r2SCAN gives CuAl2-type Ta2Ni a density of states N(E) averaged over approximately EF ± 0.2 eV of 0.882 states/eV per atom, a polycrystalline shear modulus in the Voigt-Reuss-Hill approximation of 94.99 GPa, a Young's modulus (Voigt–Reuss–Hill average) of 250.5 GPa, an elastic stiffness constant C11 of 352.6 GPa, an elastic stiffness constant C12 of 198.5 GPa and an elastic stiffness constant C13 of 141.2 GPa.
PET-OMat-S (machine-learned potential) predicts that BeCd4SeTe4 (No. 44) has a ΔEf of -0.43 eV atom⁻¹.
TASK predicts that Ti3TaO7 (C2221) has a magnetization M of 0.16 μB/atom.
r2SCAN+D3(BJ) predicts that Al4Se3S3 (Cm) (remark: doubtful) has an electron effective mass m* of 0.41 m₀.
As measured, ZnTe (F-43m) has a band gap of 2.26 eV (bulk). GW (G₀W₀@r2SCAN) predicts that zinc telluride (No. 181) has a theoretical bandgap energy of 1.47 eV.
DD-RSH-CAM predicts that indium arsenate (No. 141) has a theoretical minimum direct band gap of 5.218 eV.
LDA gives tetragonal diplatinum silicide a density of states N(E) averaged over approximately EF ± 0.2 eV of 0.244 states/eV per atom and an average band velocity magnitude at EF of 10.77 10⁵ m/s.
PBEsol predicts that GaAl2B2N5 (No. 44) has a bulk elastic modulus of 248 GPa.